First-principles data

Crystal & Functional & Remark & Result \\
\hline
Sc5Si3 on Si(001), with segregated Sb & DFT-r2SCAN & - & interface energy 0.82 J/m² \\
Im-3m Ta(111) on Fm-3m HfO2(111) & r²SCAN+rVV10 with HSE06 band edges & this method failed a lab check: a barrier's change between two metals on one substrate & electron barrier 1.78 eV; hole barrier 3.65 eV \\